Simulation summary

When electron transport in Ge2Ta2O7 [Cmc2_1] is calculated with HSE06 with spin–orbit coupling, the maximum PF/τ at 300 K is 4.8 ×10¹⁰ W/(m K² s), the maximum PF/τ at 600 K is 11 ×10¹⁰ W/(m K² s) and the maximum PF/τ at 900 K is 18 ×10¹⁰ W/(m K² s).
We ran DFT-r2SCAN on Ca2GeO4 [Fddd] and found that its E_form is -2.78 eV atom⁻¹.
We ran DFT-r2SCAN on VMg2N3 [Cmc2_1] (for T = 300 K) and found that its lattice thermal conductivity (kL) is 35 W/(m K), its isotopically pure lattice thermal conductivity is 36 W/(m K), its κph with boundary scattering for 100 nm grains is 19 W/(m K), its phonon thermal diffusivity Dph is 14 mm²/s, its ρc_v is 2.40 MJ/(m³ K) and its anharmonic phonon line width in % of frequency (heat-capacity-weighted average) is 0.78.
We ran HSE06 with spin–orbit coupling on InAsSe [Pnma] and found that its undoped Seebeck coefficient at 600 K in the density-of-states scattering model is -989 μV/K and its undoped Seebeck coefficient at 900 K in the density-of-states scattering model is -682 μV/K.
When Ba3GeO [I4/mcm] is calculated with r2SCAN+rVV10, the per cent change in a-axis length for a unit-cell volume change of 1 per cent is 0.37 and the Δc/c (%) per 1% ΔV/V is 0.26.
When Y2MgGe2 [P4/mbm] is calculated with r2SCAN with spin–orbit coupling (remark: The undoped crystal's own electrons and holes change the coefficient by 10 μV/K or more up to 10²¹ per cm³ at 300 K, up to 10²¹ at 600 K and up to 10²¹ at 900 K, and the second set's often at heavier doping and lower temperature too. Those values hang on the overlap, and on giving electrons and holes the same relaxation time. r2SCAN can close a real gap. HSE06 gives these bands no gap), the undoped Seebeck coefficient at 300 K in the density-of-states scattering model is 6 μV/K, the undoped Seebeck coefficient at 600 K in the density-of-states scattering model is 9 μV/K and the undoped Seebeck coefficient at 900 K in the density-of-states scattering model is 9 μV/K.
When SnS2 [Fd-3m] (for T = 600 K) is calculated with DFT-r2SCAN, the cubic force at classical thermal amplitudes (% of harmonic) is 22, the Γ_4ph as a percentage of Γ_total for heat-carrying phonons is 7 and the percentage of κ_lat carried by phonon coherences is 10.
When UPb2TeO8 [P2_1/c] (for T = 300 K) is calculated with DFT-r2SCAN, the κL along a in a single 100 nm grain is 1.7 W/(m K), the intragrain lattice thermal conductivity along b for a grain size of 100 nm is 1.8 W/(m K) and the c-axis lattice thermal conductivity of a single 100 nm grain is 1.9 W/(m K).
We ran r2SCAN+rVV10 on WSe2 [P-6m2] and found that its vibrational free energy F_vib at T = 50 K is 35 meV atom⁻¹, its vibrational free energy F_vib at T = 100 K is 32 meV atom⁻¹, its vibrational free energy F_vib at T = 200 K is 15 meV atom⁻¹, its vibrational free energy F_vib at T = 298 K is -11 meV atom⁻¹, its vibrational free energy F_vib at T = 600 K is -136 meV atom⁻¹ and its vibrational free energy F_vib at T = 1000 K is -360 meV atom⁻¹.
When AlGaO3 [R32] (for T = 600 K) is calculated with DFT-r2SCAN, the a-axis lattice thermal conductivity is 6.5 W/(m K), the LTC along the b-axis is 6.5 W/(m K) and the lattice thermal conductivity κl in the c direction is 7.4 W/(m K).
We ran HSE06 with spin–orbit coupling on SnHgS [Cmcm] and found that its ratio of electrical conductivity to relaxation time at 300 K without doping is 52 ×10¹⁸ per Ω m s, its ratio of electrical conductivity to relaxation time at 600 K without doping is 55 ×10¹⁸ per Ω m s and its ratio of electrical conductivity to relaxation time at 900 K without doping is 60 ×10¹⁸ per Ω m s.
When CdI2-type GeI2 is calculated with r2SCAN+rVV10, the rms atomic displacement of germanium per Cartesian direction at 0 K is 0.057 Å and the rms atomic displacement of iodine per Cartesian direction at 0 K is 0.046 Å.
We ran r2SCAN+U on GaCrGeO6 [P42nm] (at 300 K) and found that its frequency at which the normalised accumulated lattice thermal conductivity for 100 nm crystallites reaches 50% is 132 cm^-1 and its frequency at which the normalised accumulated lattice thermal conductivity for 100 nm crystallites reaches 90% is 279 cm^-1.
When MgBa2B6O12 [R-3] (for T = 600 K) is calculated with DFT-r2SCAN, the frequency at which the normalised accumulated lattice thermal conductivity for 100 nm crystallites reaches 50% is 65 cm^-1 and the frequency at which the normalised accumulated lattice thermal conductivity for 100 nm crystallites reaches 90% is 179 cm^-1.
We ran DFT-r2SCAN on Y2TeO6 [P2_12_12_1] and found that its cv at 298 K is 0.420 kJ/(kg K).
When YCaAsSe [R3m] is calculated with r2SCAN+rVV10 and r2SCAN, the effective LO phonon energy ħω_LO is 30 meV.
We ran DFT-r2SCAN on ordered AlSb0.25As0.75 [P-43m] and found that its slope of Eg(T) at 300 K from lattice expansion alone is 0.01 meV/K, its thermal-expansion term of the zero-point band-gap renormalisation is 3 meV and its ΔEg(300 K) from thermal expansion (incl. zero-point) is 4 meV.
We ran DFT-r2SCAN on Hf4TiC5 [I4/m] and found that its wavenumber shift per unit pressure of the highest-lying mode is 3.3 cm-1/GPa, its γi of the highest-frequency mode is 1.21, its minimum mode Grüneisen parameter for frequencies at or above 50 cm-1 is 1.18 and its bulk modulus B is 245 GPa.
When ZnLaPO [R-3m] is calculated with DFT-r2SCAN, the averaged La self-IFC is 174 N/m, the averaged Zn self-IFC is 84 N/m, the averaged P self-IFC is 138 N/m and the averaged O self-IFC is 117 N/m.
When holes in Ba2OBr2 [Ibam] is calculated with r2SCAN with spin–orbit coupling, the Seebeck coefficient α for a doping density of 1e+18/cm³ at 300 K is 694 μV/K, the Seebeck coefficient α for a doping density of 1e+19/cm³ at 300 K is 496 μV/K, the Seebeck coefficient α for a doping density of 1e+20/cm³ at 300 K is 298 μV/K and the Seebeck coefficient α for a doping density of 1e+21/cm³ at 300 K is 117 μV/K.
We ran DFT-r2SCAN on BeS [P6_3mc] and found that its frequency of the most intense Raman mode is 563 cm^-1, its strongest Raman peak area as % of total spectral area is 41, its Raman scattering efficiency of the most intense mode is 51 ×10⁻⁹ per cm per sr, its Raman efficiency (total) is 120 ×10⁻⁹ per cm per sr and its isotropic average of the electronic dielectric tensor is 4.94.
We ran HSE06 with spin–orbit coupling on holes in Ga2SbAs [I-42d] and found that its Seebeck coefficient α for a doping density of 1e+18/cm³ at 900 K is 577 μV/K, its Seebeck coefficient α for a doping density of 1e+19/cm³ at 900 K is 387 μV/K, its Seebeck coefficient α for a doping density of 1e+20/cm³ at 900 K is 207 μV/K and its Seebeck coefficient α for a doping density of 1e+21/cm³ at 900 K is 85 μV/K.
When AuSb2S2 [P2_1/m] is calculated with HSE06 with spin–orbit coupling, the ratio of electrical conductivity to relaxation time at 300 K without doping is 130 ×10¹⁸ per Ω m s, the ratio of electrical conductivity to relaxation time at 600 K without doping is 130 ×10¹⁸ per Ω m s and the ratio of electrical conductivity to relaxation time at 900 K without doping is 130 ×10¹⁸ per Ω m s.
When CuYBaTe3 [Cmcm] is calculated with DFT-r2SCAN, the mean static relative permittivity εs is 15.4, the average polar optical phonon (POP) energy is 18 meV and the mean phonon energy is 13 meV.